Simulation summary

With PBE, we obtain for a Zn-for-Tl substitution in Cl4PdTl2 (P4/mmm, No. 123) (1-in-8 replacement) a substitution energy of 1.0 eV.